formula	space group	functional	remark	min. optical phonon freq. at Γ (imag. as negative) [cm^-1]
CsIBr2	R-3m	MACE-MPA-0 (machine-learned potential)	-	47.14
NiPt2Ru3	Cm	SevenNet-l3i5 (machine-learned potential)	-	61.98
CuTe2Se2	C2/c	PBEsol	-	19.08
Mo4Nb	Fmmm	PBEsol	-	89.97
SnAu2Lu2	P42/mnm	PBEsol	-	44.38
Sc3Rh2PdGa3	P-62m	PBEsol	-	88.62
Mg8SiSn3	Pm-3m	LDA	-	75.04
PtZr2Si2	Immm	PET-MAD-S 1.6 (machine-learned potential)	-	118.0
Bi3PS3	P21/m	PET-OMat-S (machine-learned potential)	-	25.36
Ge8S3Se3Te2	Cm	rVV10	-	24.04
Nb3VGa2C2	P3m1	MACE-MPA-0 (machine-learned potential)	-	79.12
Mg3Hf2TiN6	C2/m	PBEsol	-	-163.7
TaLaCa2O6	C2/m	SevenNet-0 (machine-learned potential)	-	48.73
In3ZnAg3	P63/mmc	PET-OMAD-S (machine-learned potential)	-	-28.59
Pt2YMg	P4/mmm	PET-MAD-S 1.6 (machine-learned potential)	doubtful: it relaxed to a cell whose proportions differ from the given one's by over 8%	77.14
NiRhSi4	R-3m	PBEsol	-	83.89
BiCuSF2	Cmcm	PBEsol	-	34.86
TaYO4	I41md	SevenNet-0 (machine-learned potential)	-	68.09
NbYAsO	P4/nmm	PBEsol	-	73.48
Sr2N2F	C2/c	PET-MAD-S 1.6 (machine-learned potential)	-	104.5
CuPt5	Cmmm	EAM (force field)	-	92.70
Ag2Pd3Y3	P63/mcm	PET-OMAD-S (machine-learned potential)	-	33.56
PtCoFe	P-6m2	PBEsol	-	90.44
Hg2BeTe3	Cmc21	MACE-MPA-0 (machine-learned potential)	-	26.38